Computed values

At the HSE06 (relaxed in HSE06) level, N_O in amorphous In-Ga oxide (In:Ga = 1:2) (site: O, original first shell: 3 Ga at 1.93/1.95/1.97 Å + 1 In at 2.15 Å) (remark: a learned potential made the glass; not checked against measurements, and a related check on crystals missed; one site in one model; may include the glass's own relaxation; includes a lasting rearrangement of the glass) shows a (+1/0) CTL below the CBM of 0.84 eV and a (+1/0) CTL above the VBM of 2.17 eV.
At the RPBE//rev-vdW-DF2 level, Al(acac) adsorbed on Al-terminated θ-CuAl2(001) precovered with 10.9 O per nm² (1.46 nm² cell, acac: acetylacetonate) (remark: the same calculation in rev-vdW-DF2 missed its lab check on clean surfaces; the surface itself rearranges; the layer rearranges into a lower form than its reference; may include a further rebuilding of the surface) shows a formation energy w.r.t. Al(s) + CH₄(g) + H₂O(g) + H₂(g) of 3.97 eV and an adsorption energy difference from the bare surface (positive if weaker) of -1.32 eV.
According to RPBE//r2SCAN+rVV10, the reaction C2H5* → C2H5(g) (desorption of a radical) at a surface N atom on H-terminated GaN(0001̄) apart from the reaction site (θ(H) = 3/4, H adsorbed on a neighbouring N atom, in-plane cell area 1.05 nm²) (remark: not checked against measurements) has a desorption energy of 2.92 eV.
According to r2SCAN meta-GGA, slip by 1/2[1-10] on (111) in Ru (ruthenium) [Fm3̄m, No. 225] (remark: not checked against measurements) has a γus (normal relaxation only) of 1194 mJ/m², a u_max/u_slip on the γ-line, with relaxation only perpendicular to the slip plane of 0.5 and a theoretical shear strength from the maximum slope of the γ-surface slip path, with relaxation only perpendicular to the slip plane of 15.82 GPa.
At the scalar-relativistic LDA level, an isolated pair of neutral Tc and Pd atoms (lowest electronic state found, head-on collision, by centre-of-mass energy) (remark: not checked against measurements) shows a minimum internuclear distance at a collision energy of 1 eV of 1.767 angstrom, a minimum internuclear distance at a collision energy of 3 eV of 1.700 angstrom, a minimum internuclear distance at a collision energy of 10 eV of 1.553 angstrom, a minimum internuclear distance at a collision energy of 30 eV of 1.362 angstrom, a minimum internuclear distance at a collision energy of 100 eV of 1.129 angstrom and a minimum internuclear distance at a collision energy of 300 eV of 0.912 angstrom.
At the ωB97M-V//ωB97X-D3(BJ) level, the gas-phase dissociative electron attachment e⁻ + SiH(NSi2H6) → Si(NSi2H6) + H⁻ (remark: not checked against measurements) shows a minimum energy thermochemically required for the reaction at 0 K of 2.48 eV.
At the r2SCAN meta-GGA level, oxygen vacancy (V_O) in amorphous indium zinc oxide with In:Zn = 2:1 (mean over samples, EF = E_CBM, vs. ½O₂) (remark: a learned potential made the glass; not checked against measurements) shows an E_f + Em (lowest formation energy, long-range migration barrier), q = +2 of 2.27 eV.
At the RPBE//r2SCAN+rVV10 level, the etch step F(g) → F (on its neighbour Ge), with none of the surface's bonds parted (the first reaction of F• near the Ge-Ge back bond of (*Ge)GeF3; once the site has reacted with 2 F2) on Si₀.₅Ge₀.₅(100)-(2×1) with one F per dimer atom (in-plane supercell area: 1.22 nm2) (remark: not checked against measurements; its electronic state is in doubt; one random arrangement of the alloy; the product is barely a minimum) shows a reaction energy from the separated reactants to the product of -2.72 eV.
At the rev-vdW-DF2 level, Rh(111) slab with an OH adsorbate layer (periodic surface cell of 1.01 square nanometres) shows an E_form per adsorbate (mean, 1.0 nm⁻², reference states H₂O(g), H₂(g)) of -0.02 eV, an E_form per adsorbate (mean, 4.0 nm⁻², reference states H₂O(g), H₂(g)) of -0.07 eV, an E_form per adsorbate (mean, 7.9 nm⁻², reference states H₂O(g), H₂(g)) of -0.09 eV, an E_form per adsorbate (mean, 11.9 nm⁻², reference states H₂O(g), H₂(g)) of 0.03 eV, an E_form per adsorbate (mean, 13.9 nm⁻², reference states H₂O(g), H₂(g)) of 0.13 eV and an E_form per adsorbate (mean, 15.9 nm⁻², reference states H₂O(g), H₂(g)) of 0.18 eV.
According to r2SCAN-D4//ωB97X-D3(BJ), the gas-phase dissociative ionization e⁻ + SiMe3(NC4H8) → SiMe2(NC4H8)⁺ + CH3 + 2 e⁻ (ligand: pyrrolidino) (remark: not checked against measurements) has a minimum energy thermochemically required for the reaction at 0 K of 8.91 eV.
At the r2SCAN+rVV10 level, the reaction H* + H* → H2(g) (recombinative desorption) at an atom of a step's edge and the lower terrace's nearest (Si-H and C-H) on H-covered 4H-SiC(000-1) with bilayer steps (2.62 nm² cell) (remark: a state with two lone dangling bonds may have a lower, spin-polarized form) shows a zero-point correction to ΔE_rxn, to the separated products of -0.28 eV.
According to r2SCAN meta-GGA, a Zn atom (with a share of the trapped electrons; neighbours O at 1.92, 1.94 and 2.02 Å; nearest metal In at 2.64 Å; 1.94 Å from the defect) at an O vacancy holding one H (charge -1; as H on metal; the missing O was bonded to 1 In, 1 Ga and 1 Zn; nearest metals In at 1.5 Å, Ga at 1.7 Å, Zn at 1.9 Å, Zn at 3.4 Å and Zn at 3.4 Å) in amorphous InGaZnO4 of low density (5.24 g/cm³) (remark: a learned potential made the glass; metals trap two of the electrons, and in HSE06 such forms are almost never as stable as charge +1) has an increase in s-electron count within the atomic sphere relative to the same atom without the defect of 0.05.
According to DFT-LDA, polar orthorhombic (Pca21) HfO2 with Gd on 12.5% of the cation sites, Si on 6.25% of the cation sites and compensating vacancies on 3.12% of the O sites (stress-free, one quasi-random Hf26Gd4Si2O62 cell, single domain, axis 1 the long one and 3 along the polarization as counted from fluorite) (remark: not checked against measurements; the polar phase is strongly distorted) has a C44 of 70 GPa, a C55 of 56 GPa and a C66 of 94 GPa.
According to rev-vdW-DF2, the reaction Ni(tmeda)Cl2* + SiI3* → Ni(tmeda)Cl* + SiClI3* on Ni-terminated δ-Ni2Si(100) (axes b < a < c) (tmeda: tetramethylethylenediamine) (remark: this method missed its lab check; close to its periodic image, so may depend on the cell's size; only an estimate, as no saddle converged; further bonds break past the saddle) has an activation energy relative to the separately adsorbed reactants of 0.90 eV.
At the r2SCAN+rVV10 level, the reaction O-H* + O-ZrCl3* → (O)2ZrCl2* + HCl (later ligand exchange; following O-H* + ZrCl4 → O-ZrCl3* + HCl; the grafted Zr is bonded to one O and one OH of the surface) on amorphous SiO2 with 4.1 OH per nm² (1.45 nm² cell) (remark: one patch of a glass that a learned potential made; the saddle may be that of another motion) shows a Bader charge of the reacting Zr atom at the transition state of 2.54 e and a Bader charge of the reacting Cl atom at the transition state of -0.45 e.
At the r2SCAN+rVV10 level, SiHCl₃ adsorption on fluorinated β-Ga₂O₃(010) (2.9 F_t and 8.7 F_br per nm²) (coverage 0.73 per nm², reacted: split into SiHFCl2 (with F from the surface, on Ga) and Cl (on Ga), 1 Si-Cl bond opened) (remark: not checked against measurements; the surface is metastable, as it has a lower form; other products may be lower) shows a reaction energy for chemisorption from the gas, with reaction at the surface (negative = exothermic) of -1.67 eV.